Calculated properties

(101) surface of α-cristobalite SiO2 at a coverage of 4.9 OCH3 nm⁻², reaction OMe* + aniline → NHPh* + MeOH, 1.63 nm² cell, gas at 10 Pa by transition-state theory on rev-vdW-DF2//r²SCAN+rVV10 (remark: this method missed its lab check on sticking probabilities) -> Arrhenius parameter Ea for the rate constant from the adsorbed state at 250 °C 1.86 eV, log10 of the forward rate constant from the adsorbed state (s⁻¹) at 250 °C -7.4, log10(k_−1/s⁻¹) for the reverse step at 250 °C -1.9, lg of the reactive collision probability at the surface at 250 °C -19.9